DFT results

Formula	Space group	Functional	Density [g/cm³]	Energy above competing phases [meV/atom]	Cohesive energy [eV/atom]
monoclinic CsSc$_{13}$In$_{12}$Hf$_{5}$Se$_{36}$	P2/m	r²SCAN+rVV10	5.23	44	4.68
orthorhombic ScGaTe$_{3}$	Cmc2$_{1}$	DFT (r2SCAN)	5.10	21	3.65